Simulation summary

Task: estimate the PBE+D3(BJ) result for 2H-SnS<sub>2</sub> (space group #164).
Answer: calculated energy gap 1.18 eV
In experiments on it, the band gap is 2.1 eV (n-type).

Task: estimate the DFT-PBE result for the (11-20) surface plane of Cd<sub>2</sub>SSe (space group #156) (8.6 Å thick film).
Answer: mean nearest-neighbour distance 2.539 Å, film thickness t from the outermost nuclear positions 7.017 Å and minimum distance between any two atoms 2.475 Å

Task: estimate the DFT-HSE06 result for Sb incorporated on the Si sublattice (Sb<sub>Si</sub>) in SiGe<sub>3</sub>C<sub>4</sub> (space group #215) (substituted fraction x = 1/4) (remark: doubtful).
Answer: net spin magnetization integrated over the cell 0.250 μ_B and highest spin magnetic moment among all atomic sites 0.019 μ_B

Task: estimate the WC result for the (001) surface of LiAlO2 (space group P41212) (9.4 Å film).
Answer: CBM depth below vacuum 2.61 eV

Task: estimate the DFT-r2SCAN result for O substituting for F in SrCa3F8 (space group Pm-3m) (12.5% O) (remark: doubtful).
Answer: highest spin magnetic moment among all atomic sites 0.729 μ_B

Q: What does r2SCAN+rVV10 give for GeSb<sub>2</sub>Se<sub>4</sub> (space group #160)?
A: The hole eff. mass (directional harmonic avg.) is 0.163 m₀.

Q: What does rigid-ion Morse (force field) give for Zr<sub>2</sub>SrBaO<sub>6</sub> (space group #121)?
A: The frequency of the lowest Γ-point optical mode (negative values denote imaginary frequencies) is 28.12 cm⁻¹.

Task: estimate the DFT-PBEsol result for the (100) surface plane of AlInAg<sub>2</sub>Se<sub>4</sub> (space group #82) (12.0 Å thick film).
Answer: ionization potential (IP) 5.76 eV

Q: What does DFT-r2SCAN give for Si<sub>3</sub>GeSn<sub>2</sub> (space group #44) (remark: doubtful: it includes the strain energy of another functional's geometry)?
A: The formation energy per atom is 0.14 eV/atom.

Q: What does SevenNet-0 (machine-learned potential) give for the (100) surface plane of SnCuO<sub>2</sub> (space group #107) (7.7 Å thick film)?
A: The surface energy per unit area is 0.50 J/m2.

Q: What does DFT-PBEsol give for Bi incorporated on the vanadium sublattice (Bi<sub>V</sub>) in VO<sub>2</sub>(R) (25% Bi doping)?
A: The lattice constant a is 4.649 Å, the unit-cell edge length c is 3.066 Å, the average of the 6 shortest interatomic distances from the doping site is 2.222 Å and the relative change in volume per atom is 14.52 %.

Task: estimate the DFT-PBE result for the (001) surface plane of SnF<sub>2</sub> (space group #92) (15.0 Å thick film).
Answer: surface energy per unit area 0.23 J/m2

Q: What does DFT-PBE give for the (100) surface of CoAuAs2S2 (space group P21) (17.6 Å film)?
A: The DOS within ~0.2 eV of E<sub>F</sub> is 0.522 states/eV per atom.

Task: estimate the DFT (LDA) result for PtAg (space group #123).
Answer: mean atomic volume 15.3 Å³ per atom

Q: What does rev-vdW-DF2 give for a sheet of Mo2S3Se (space group P21/m) (3 layers) (remark: doubtful)?
A: The CBM depth below vacuum is 4.27 eV.

Task: estimate the DFT-r2SCAN result for NiCo<sub>3</sub>B<sub>2</sub> (space group #65).
Answer: DOS within ~0.4 eV of E<sub>F</sub> 0.670 states/eV per atom, electron spin polarization in an energy window around E<sub>F</sub> -53.61 % and highest spin magnetic moment among all atomic sites 1.516 μ_B

Task: estimate the PBE+D3(BJ) result for I incorporated on the Te sublattice (I<sub>Te</sub>) (site 2 of 3) in Bi<sub>2</sub>Te<sub>2</sub>Se (space group #10) (25% I doping).
Answer: lattice constant a 7.833 Å, unit-cell parameter b 4.242 Å, unit-cell edge length c 10.19 Å, average of the 6 shortest interatomic distances from the doping site 3.365 Å and relative change in volume per atom 2.568 %

Task: estimate the PET-MAD-S 1.6 (machine-learned potential) result for Ru<sub>2</sub>Ti<sub>4</sub>C<sub>3</sub>N<sub>3</sub> (space group #6).
Answer: incompressibility 246 GPa

Task: estimate the rev-vdW-DF2 result for Sb incorporated on the Te sublattice (Sb<sub>Te</sub>) (site 1 of 4) in Mo<sub>3</sub>WS<sub>4</sub>Te<sub>4</sub> (space group #156) (substituted fraction x = 1/12).
Answer: lattice constant a 3.351 Å, average of the 3 shortest interatomic distances from the doping site 2.778 Å and relative change in volume per atom -0.356 %

Q: What does DFT-r2SCAN give for a freestanding sheet of PbSeO<sub>3</sub> (space group #11) (2 monolayers)?
A: The calculated lowest direct band-gap energy E<sub>dir</sub> is 3.702 eV.
In the lab, bulk PbSeO3 (P21/m) shows a band gap of 3.17 eV.

Task: estimate the DFT-PBEsol result for spinel Ga<sub>2</sub>ZnO<sub>4</sub> (space group #227).
Answer: mean atomic volume 10.5 Å³ per atom

Q: What does DFT-PBEsol give for the (010) surface plane of Sn<sub>4</sub>Cu<sub>3</sub>Au (space group #12) (8.4 Å thick film)?
A: The DOS within ~0.2 eV of E<sub>F</sub> is 0.455 states/eV per atom.

Task: estimate the PBE0@PBE result for the (100) surface plane of GaInSTe (space group #31) (4.1 Å thick film).
Answer: calculated lowest direct band-gap energy E<sub>dir</sub> 2.017 eV

Task: estimate the HSE06@PBE result for TeSe<sub>2</sub> (space group #5).
Answer: calculated energy gap 1.03 eV

Q: What does MACE-MPA-0 (machine-learned potential) give for the (100) surface plane of Al<sub>2</sub>CuCoRu<sub>2</sub> (space group #65) (8.2 Å thick film)?
A: The surface energy per unit area is 2.17 J/m2.

Q: What does DFT-r2SCAN give for the (010) surface plane of Pt<sub>2</sub>LaGeSi (space group #25) (15.1 Å thick film)?
A: The E<sub>vac</sub> − E<sub>F</sub> is 4.05 eV.

Task: estimate the PW91 result for the (001) surface plane of CoFe<sub>2</sub> (space group #69) (12.1 Å thick film) (remark: doubtful: it includes the strain energy of another functional's geometry).
Answer: surface energy per unit area 2.44 J/m2

Task: estimate the DFT-HSE06 result for a freestanding sheet of WSTe.
Answer: calculated widest gap in the density of states around E<sub>F</sub> 1.691 eV and calculated occupied-unoccupied gap 1.691 eV

Q: What does PET-OMAD-S+D3(BJ) (machine-learned potential) give for a sheet of InSbSeTe2 (space group R3m) (1 layer)?
A: The formation energy per atom is -0.11 eV/atom.

Q: What does DFT (LDA) give for a freestanding sheet of BN?
A: The ionization potential (IP) is 6.08 eV.

Q: What does HSE06@PBE give for the (11-20) surface plane of In<sub>3</sub>P<sub>2</sub>As (space group #156) (6.2 Å thick film)?
A: The calculated energy gap is 1.03 eV.

Task: estimate the HSE06@PBE result for a freestanding sheet of SbBiSeTe<sub>2</sub> (space group #160) (2 monolayers).
Answer: calculated lowest direct band-gap energy E<sub>dir</sub> 0.733 eV